DFT results

According to DFT-r2SCAN, Mo_{i} in cubic hafnium nitride (HfN) in Fm-3m, No. 225 has a Bader charge on Mo of 0.22 e, a magnetic moment on the Mo atom of 0.0 Bohr magnetons, a defect relaxation volume of 26.3 Å3, a closest Mo-N contact of 2.05 Å and a closest Mo-Hf contact of 2.23 Å.
At the r²SCAN on r²SCAN+rVV10 geometries level, a Mo atom (in ClMoO2; bonded to 2 O and Cl, and to Si of the surface) of the adsorbed product of the step Si-H* + MoO2Cl2 → Si-MoO2Cl* + HCl on H-terminated Si(111) (one H per top-layer Si atom) (adsorption density 0.87 nm⁻²) (remark: the product may have lower forms) shows an initial-state Bader charge of Mo (no core hole) of 2.00 e.
At the r²SCAN on r²SCAN+rVV10 geometries level, a Mo atom (in MoO2; bonded to 2 O, and to 3 O of the surface) of the adsorbed product of the step MoO2Cl* → MoO2* + Cl* (earlier: MoO2Cl2 dissociates at its bond to Cl) on bare wurtzite ZnO(10-10) (coverage 0.75 per nm²) (remark: the product may have lower forms; less sure, as electrons probably drifted into a level that the hole pulls down) shows a Bader atomic charge q(Mo) in the core-hole final state, hole charge counted of 2.35 e and a Bader electrons gained by the adsorbate upon core-hole creation (overestimates the charge transfer) of 0.83.
At the DFT-r2SCAN level, interstitial Mo in amorphous AlN (for q = +2, averaged over cells with only the lowest-energy site of each counted) (remark: a learned potential made the glass) shows a Bader charge of Mo of 0.64 e and a total spin magnetic moment of 0.7 Bohr magnetons.
At the r²SCAN on r²SCAN+rVV10 geometries level, a surface Mo atom (bonded to 2 O and 10 Mo, and to Zn of the adsorbate; 1.1 Å below the adsorbate-free surface's top heavy atom) beside intact adsorbed ZnEt2 on Mo(110) slab with a p(2×1) array of O adatoms in threefold-coordinated hollows (½ monolayer) (adsorption density 0.89 nm⁻²) (remark: at best metastable, as a reacted form is lower) shows an initial-state Bader charge of Mo (no core hole) of 0.61 e and a Bader atomic charge q(Mo) in the core-hole final state, hole charge counted of 0.14 e.
At the r²SCAN+rVV10 level, Mo adatom on free-standing 1L 1H-WSe2 with one top-face Se atom exchanged for O (adsorbed from below) shows a Bader charge of Mo of 0.34 e, a site-projected moment of Mo (Hirshfeld scheme) of 5.02 Bohr magnetons, a total spin magnetic moment of 6 Bohr magnetons and a shortest molybdenum–selenium distance of 2.83 Å.
According to DFT-r2SCAN, the N_{S}-P_{S} associate in 2H-molybdenum disulfide in P63/mmc, No. 194 (polytype 2H, measured unit-cell dimensions, charge q = 0) has an avg. Bader charge (3 Mo sites, 1.9 Å from defect center) of 1.33 e, an avg. Bader charge (6 S sites, 3.4 Å from defect center) of -0.64 e, an avg. Bader charge (5 S sites, 3.7 Å from defect center) of -0.64 e and an avg. Bader charge (5 Mo sites, 4.9 Å from defect center) of 1.24 e.
According to DFT-r2SCAN, vacancy-mediated molybdenum diffusion in hexagonal tungsten carbide (WC) in P-6m2, No. 187 (occupying the W lattice site, associated with a missing W atom) has a net Bader charge of the Mo atom in the transition state of 1.37 e, a magnetic moment of Mo at the transition state of 0.0 Bohr magnetons, a V_rel (saddle point) of 0.2 Å3, a shortest Mo-C interatomic distance at the saddle point of 2.19 Å and a shortest Mo-W interatomic distance at the saddle point of 2.84 Å.